Computed values

hybrid DFT (HSE06) predicts that interstitial H near the interface of amorphous SiO2 on β-Ga2O3(-201) (5.2 Å into the β-Ga2O3 from interface 2, bonded to 1 O at charge +1, bonded to 2 Ga at charge -1) (remark: one site in one model; its depth differs with its charge) has a total spin moment in charge state +1 of 0.00 μ_B, a nearest-neighbor distance of the H atom, to O, charge state +1 of 0.967 Å and a Q(H) from IAO analysis, charge state +1 of 0.38 e.
rev-vdW-DF2 gives an ordered monolayer of the alcohol C8H18O (R-OH → RO* + ½ H2, R = octyl) on clean TiN(100) (molecular coverage 4.48 nm⁻², 2 per periodic cell) (remark: this kind of calculation missed its lab check) a monolayer thickness (top atom of the uncoated surface to top atom of the molecules, excluding H) of 9.5 Å.